First-principles data

Crystal & Symmetry & System & lab value & Functional & Result \\
\hline
LiN3 & R-3m & - & - & r²SCAN & electronic contribution to the dielectric constant from r2SCAN 2.67 \\
AsCa3Cl3 & Pm-3m & - & - & G0W0@HSE06 & minimum direct energy gap Eg from HSE06-based G₀W₀ 4.10 eV; minimum direct gap minus fundamental gap (G0W0 on HSE06) 0.00 eV \\
BaBr4Fe & P-421c & species: O2 & - & r²SCAN & energy liberated on incorporation of O2 4.62 eV per molecule; first-step O2 uptake by mass 1.2 % \\
Br5Nb & P63/mmc & - & Br5Nb (phase not stated): band gap 2.0 eV & HSE06+D3 & theoretical band gap 2.9 eV \\
As4Gd3Lu & Pm-3m & - & - & r²SCAN & magnetization M 0.0 μB per atom \\
CaPb3Se4 & Pm-3m & compare: mixture & - & RPBE against the same mixture & E_RPBE(compound) − E_RPBE(competing-phase mixture) 8 meV/atom \\
SrLuCuS3 & Cmcm & - & - & HSE & theoretical band gap 2.2 eV \\
Mn5SbTe8 & R-3m & - & - & r2SCAN+rVV10 & theoretical density 6.30 g/cm³; E_compound − E_competing phases 28 meV/atom; cohesive energy Ec 3.27 eV/atom \\